DFT (r2SCAN) gives La6In2Ga [P-62m] a logarithmic derivative of the magnetic moment with respect to volume of 0.79 and a bulk modulus −V(∂P/∂V) of 40.7 GPa.
r²SCAN+rVV10 predicts that MgBi2 [No. 12] has a CIE L* of 82, a CIELAB a* of -1, a CIE b* of 1 and a C* (CIELAB color) of 2.
DFT (r2SCAN) predicts that Y2RuPt3Ge4 [No. 115] has a modulus of elasticity in shear of 50.6 GPa, a Young modulus of 137 GPa, a Poisson's ratio (μ) of 0.35, a ρ of 10.6 g/cm³, a bulk modulus −V(∂P/∂V) of 153 GPa and an A^U of 0.26.
DFT (r2SCAN) gives BaZnAm2S5 [No. 140] a nearest-neighbour Zn–S distance of 2.29 angstrom, a nearest-neighbour Am–S distance of 2.74 angstrom and a nearest-neighbour Ba–S distance of 3.35 angstrom.
DFT (r2SCAN) gives Sc2Zn2Al [Immm] a ħω_p (intraband, unscreened) of 4.27 eV, a smallest principal Drude plasma energy ħω_p of 3.28 eV, a lowest plasmon frequency of 13.75 eV, a LSPR quality factor −ε′/ε″ (λ = 633 nm) of 0.54, a percentage of solar radiation absorbed by an opaque slab of 39 % and a visible light transmittance of a 10 nm film of 38 %.
r²SCAN+U+rVV10 gives TlPbVCl6 [No. 149] a me* in the ab plane of 9.2 m_0 and an effective mass of electrons along the crystallographic c axis of 4.8 m_0.
hybrid DFT (HSE06) predicts that NiSn2F6 [No. 147] has a theoretical E_gap of 4.71 eV.
DFT (r2SCAN) predicts that Sc2Pd3Zn [No. 164] has an average Sc Bader charge of 1.62 e, an average Pd Bader charge of -1.14 e and an average Zn Bader charge of 0.18 e.
r²SCAN+rVV10 predicts that C12H24B2F8GdNa5O21 [No. 155] has a n(B 2p) per atom summed over filled states of 0.8, a DOS-weighted average of E − E_VBM over occupied B 2p states of -6.31 eV, a n(C 2p) per atom summed over filled states of 2.3, a DOS-weighted average of E − E_VBM over occupied C 2p states of -5.25 eV, a n(O 2p) per atom summed over filled states of 4.8 and a DOS-weighted average of E − E_VBM over occupied O 2p states of -2.98 eV.
r²SCAN+rVV10 gives Pd3AuTe8 [No. 12] a ħω_p (intraband, unscreened) of 5.15 eV, a smallest principal Drude plasma energy ħω_p of 4.90 eV, a lowest plasmon frequency of 17.79 eV, a LSPR quality factor −ε′/ε″ (λ = 633 nm) of 1.4, a percentage of solar radiation absorbed by an opaque slab of 22 % and a visible light transmittance of a 10 nm film of 22 %.
r²SCAN shifted to the HSE06 gap predicts that NiAlAm3S7 [No. 173] has a n⊥c (λ = 589 nm) of 1.61 and a RI at 589 nm (along c) of 1.84.
DFT (r2SCAN) gives RhGe13Si17P [No. 1] a nearest-neighbour Rh–Ge distance of 2.39 angstrom.